With r2SCAN, we obtain for tetragonal intermetallic LaMgPd2Al in P4/nmm a mean Bader charge (La) of 1.53 e, a mean Bader charge (Mg) of 1.39 e, a mean Bader charge (Pd) of -2.18 e and a mean Bader charge (Al) of 1.45 e. Calculations on monoclinic hafnium tin antimonide (Hf4SnSb7) in Pm with r2SCAN yield a mean Bader charge (Hf) of 1.48 e, a mean Bader charge (Sn) of -0.35 e and a mean Bader charge (Sb) of -0.80 e.